## SbAlPAs in R3m, No. 160
r2SCAN+rVV10 results
heat of formation: 0.1 eV per atom

## La4LuZr3Bi2Sb2 in C2
PET-OMat-S (machine-learned potential) results
heat of formation: -0.7 eV per atom

## AlTa2HfC4 in P1, No. 1, P1 configuration, 50% heteroatomic pairs
optB88-vdW results
remark: doubtful: it includes the strain energy of another functional's geometry
heat of formation: -0.6 eV per atom

## Co2NbSb in Fm-3m, No. 225
RPA@PBEsol results
remark: doubtful: it includes the strain energy of another functional's geometry
heat of formation: 0.0 eV per atom